Computed values

| Compound | Symmetry | Theory | Result |
|---|---|---|---|
| Mg2Ba | P63/mmc | r2SCAN meta-GGA | number of electrons in occupied 5p states per Ba atom 6.0; mean energy of the filled barium 5p states measured from the Fermi level -14.23 eV |
| SnZn2Ag8 | P2/m | r2SCAN meta-GGA | number of electrons in occupied 4d states per Ag atom 9.9; mean energy of the filled silver 4d states measured from the Fermi level -4.92 eV; number of electrons in occupied 3d states per Zn atom 10; mean energy of the filled zinc 3d states measured from the Fermi level -7.61 eV; number of electrons in occupied 5s states per Sn atom 1.7; mean energy of the filled tin 5s states measured from the Fermi level -7.36 eV |
| Sn2Ag3Ca2 | C2/m | r2SCAN meta-GGA | number of electrons in occupied 4d states per Ag atom 9.8; mean energy of the filled silver 4d states measured from the Fermi level -5.07 eV; number of electrons in occupied 5s states per Sn atom 1.7; mean energy of the filled tin 5s states measured from the Fermi level -7.39 eV; number of electrons in occupied 5p states per Sn atom 3.6; mean energy of the filled tin 5p states measured from the Fermi level -2.36 eV |
| Nb3PdAg | I4mm | r2SCAN meta-GGA | number of electrons in occupied 4d states per Nb atom 4.2; mean energy of the filled niobium 4d states measured from the Fermi level -1.99 eV; number of electrons in occupied 4d states per Pd atom 9.3; mean energy of the filled palladium 4d states measured from the Fermi level -3.34 eV; number of electrons in occupied 4d states per Ag atom 9.7; mean energy of the filled silver 4d states measured from the Fermi level -5.29 eV |
| OsAgRbCl6 | P1 | r2SCAN+rVV10 | number of electrons in occupied 4p states per Rb atom 6.0; mean energy of the filled rubidium 4p states measured from the valence band edge -10.38 eV; number of electrons in occupied 4d states per Ag atom 9.9; mean energy of the filled silver 4d states measured from the valence band edge -2.54 eV; number of electrons in occupied 5d states per Os atom 6.1; mean energy of the filled osmium 5d states measured from the valence band edge -3.62 eV |
| Pa2Tl3RbSe6 | C2/m | r2SCAN+rVV10 | number of electrons in occupied 5f states per Pa atom 1.8; mean energy of the filled protactinium 5f states measured from the valence band edge -0.94 eV; number of electrons in occupied 4p states per Se atom 4.5; mean energy of the filled selenium 4p states measured from the valence band edge -2.90 eV |
| HfZrB4 | P6/mmm | r2SCAN meta-GGA | number of electrons in occupied 5d states per Hf atom 3.0; mean energy of the filled hafnium 5d states measured from the Fermi level -4.31 eV; number of electrons in occupied 4d states per Zr atom 3.0; mean energy of the filled zirconium 4d states measured from the Fermi level -3.78 eV; number of electrons in occupied 2p states per B atom 2.5; mean energy of the filled boron 2p states measured from the Fermi level -5.12 eV |
| Cr2YLuO8 | F222 | r2SCAN+U | number of electrons in occupied 5d states per Lu atom 1.1; mean energy of the filled lutetium 5d states measured from the valence band edge -4.70 eV; number of electrons in occupied 4f states per Lu atom 14; mean energy of the filled lutetium 4f states measured from the valence band edge -3.55 eV; number of electrons in occupied 4d states per Y atom 1.1; mean energy of the filled yttrium 4d states measured from the valence band edge -4.65 eV |
| USr2P3 | C2/m | r2SCAN+rVV10 | number of electrons in occupied 6d states per U atom 2.8; number of electrons in occupied 5f states per U atom 2.7; mean energy of the filled uranium 5f states measured from the valence band edge -0.39 eV; number of electrons in occupied 3p states per P atom 4.2; mean energy of the filled phosphorus 3p states measured from the valence band edge -1.20 eV |
| Ca2Cu | C2/m | r2SCAN meta-GGA | number of electrons in occupied 3d states per Cu atom 9.9; mean energy of the filled copper 3d states measured from the Fermi level -3.11 eV |
| Y4ScIn3 | R-3m | r2SCAN meta-GGA | number of electrons in occupied 5p states per In atom 2.5; mean energy of the filled indium 5p states measured from the Fermi level -1.80 eV |
| Rh2Ru3La8 | C2/m | r2SCAN meta-GGA | number of electrons in occupied 4d states per Rh atom 8.4; mean energy of the filled rhodium 4d states measured from the Fermi level -2.57 eV |
| TlSrTiBr6 | Cc | r2SCAN+U+rVV10 | number of electrons in occupied 6s states per Tl atom 2.0; mean energy of the filled thallium 6s states measured from the valence band edge -3.96 eV; number of electrons in occupied 6p states per Tl atom 0.8; number of electrons in occupied 3d states per Ti atom 2.4; mean energy of the filled titanium 3d states measured from the valence band edge -2.10 eV; number of electrons in occupied 4p states per Br atom 5.5 |
| YAu2Sb | I4/mmm | r2SCAN meta-GGA | number of electrons in occupied 4d states per Y atom 2.2; mean energy of the filled yttrium 4d states measured from the Fermi level -3.26 eV; number of electrons in occupied 5d states per Au atom 9.7; mean energy of the filled gold 5d states measured from the Fermi level -4.70 eV; number of electrons in occupied 5s states per Sb atom 1.7; mean energy of the filled antimony 5s states measured from the Fermi level -9.70 eV |
| RuSnMnO6 | P42nm | r2SCAN+U | number of electrons in occupied 4d states per Ru atom 5.8; mean energy of the filled ruthenium 4d states measured from the valence band edge -3.72 eV; number of electrons in occupied 2p states per O atom 4.9; mean energy of the filled oxygen 2p states measured from the valence band edge -4.28 eV |
| Pd8Sb2As | C2/m | r2SCAN meta-GGA | number of electrons in occupied 4s states per As atom 1.6; mean energy of the filled arsenic 4s states measured from the Fermi level -12.31 eV; number of electrons in occupied 4p states per As atom 3.5; mean energy of the filled arsenic 4p states measured from the Fermi level -4.94 eV |
| TiSn | Pnma | r2SCAN meta-GGA | number of electrons in occupied 3d states per Ti atom 3.0; mean energy of the filled titanium 3d states measured from the Fermi level -1.61 eV; number of electrons in occupied 5s states per Sn atom 1.4; mean energy of the filled tin 5s states measured from the Fermi level -8.20 eV; number of electrons in occupied 5p states per Sn atom 3.0; mean energy of the filled tin 5p states measured from the Fermi level -3.36 eV |
| Zn2Cu3Sr3 | Cmcm | r2SCAN meta-GGA | number of electrons in occupied 3d states per Cu atom 9.9; mean energy of the filled copper 3d states measured from the Fermi level -2.91 eV; number of electrons in occupied 3d states per Zn atom 10; mean energy of the filled zinc 3d states measured from the Fermi level -7.48 eV |
| brannerite-type magnesium metavanadate | C2/m | r2SCAN meta-GGA | number of electrons in occupied 3d states per V atom 2.9; mean energy of the filled vanadium 3d states measured from the valence band edge -3.22 eV; number of electrons in occupied 2p states per O atom 4.8; mean energy of the filled oxygen 2p states measured from the valence band edge -2.23 eV |
| TaMn2Ga5 | I4/mmm | r2SCAN meta-GGA | number of electrons in occupied 4p states per Ga atom 2.2; mean energy of the filled gallium 4p states measured from the Fermi level -4.59 eV |
| EuNi2Cu3 | P6/mmm | r2SCAN meta-GGA | number of electrons in occupied 5d states per Eu atom 2.2; mean energy of the filled europium 5d states measured from the Fermi level -3.02 eV; number of electrons in occupied 4f states per Eu atom 6.7; mean energy of the filled europium 4f states measured from the Fermi level -0.38 eV; number of electrons in occupied 3d states per Ni atom 9.0; mean energy of the filled nickel 3d states measured from the Fermi level -1.36 eV |
| Bi3CuPr5 | P63/mcm | r2SCAN+rVV10 | number of electrons in occupied 5d states per Pr atom 2.3; mean energy of the filled praseodymium 5d states measured from the Fermi level -1.73 eV; number of electrons in occupied 3d states per Cu atom 9.7; mean energy of the filled copper 3d states measured from the Fermi level -3.12 eV; number of electrons in occupied 6s states per Bi atom 1.6; mean energy of the filled bismuth 6s states measured from the Fermi level -10.94 eV |
| IrSnTe | P21 | r2SCAN meta-GGA | number of electrons in occupied 5s states per Te atom 1.8; mean energy of the filled tellurium 5s states measured from the valence band edge -12.01 eV; number of electrons in occupied 5p states per Te atom 4.0; mean energy of the filled tellurium 5p states measured from the valence band edge -3.85 eV |
| Zn3PdCa2 | R-3m | r2SCAN meta-GGA | number of electrons in occupied 4d states per Pd atom 9.6; mean energy of the filled palladium 4d states measured from the Fermi level -3.11 eV; number of electrons in occupied 3d states per Zn atom 10; mean energy of the filled zinc 3d states measured from the Fermi level -7.31 eV |